Simulation summary

We ran r²SCAN+rVV10 on perovskite SrTiO3 with 4 Ca for Sr in 8 formula units (one quasi-random cell, (111) film clamped to the lattice of SrRuO3, space group P1) (remark: not checked against measurements) and found that its effective coordination number (ECN) of calcium is 8.2, its maximum displacement of calcium atoms from their ideal sites is 0.51 Å, its mean titanium–ligand distance is 1.943 Å, its shortest nearest-neighbour bond length at Ti sites is 1.814 Å, its effective coordination number (ECN) of titanium is 5.5 and its maximum displacement of titanium atoms from their ideal sites is 0.20 Å. We ran r²SCAN+rVV10 on HfO2 + 6.25 at.% Ca (cation basis), orthorhombic Pbca, antipolar, with 3.12% of O sites empty to balance the dopant charge (epitaxial constraint: polar phase (001), biaxial strain +2%, orientation of lowest energy for this phase, 1 SQS, Hf30Ca2O62) and found that its effective CN of Ca is 5.9, its mean Ca bond length is 2.328 Å, its effective CN of Hf is 6.6, its mean Hf bond length is 2.136 Å, its effective CN of O is 3.4 and its mean O bond length is 2.140 Å. When antipolar orthorhombic (Pbca) ZrO2 with Ca on 6.25% of the cation sites and compensating vacancies on 3.12% of the O sites (clamped to the polar phase's (111) plane at 0% biaxial strain, in its own lowest orientation, one quasi-random Zr30Ca2O62 cell) is calculated with r²SCAN+rVV10, the effective CN of Ca is 5.8, the mean Ca bond length is 2.314 Å, the effective CN of Zr is 6.6, the mean Zr bond length is 2.143 Å, the effective CN of O is 3.4 and the mean O bond length is 2.146 Å. We ran r²SCAN+rVV10 on non-polar orthorhombic (Pbcn) HfO2 with Ca on 6.25% of the cation sites and W on 6.25% of the cation sites (stress-free, one quasi-random Hf28Ca2W2O64 cell) and found that its effective CN of Ca is 5.9, its mean Ca bond length is 2.266 Å, its effective CN of Hf is 5.7, its mean Hf bond length is 2.076 Å, its effective CN of W is 5.5 and its mean W bond length is 1.908 Å.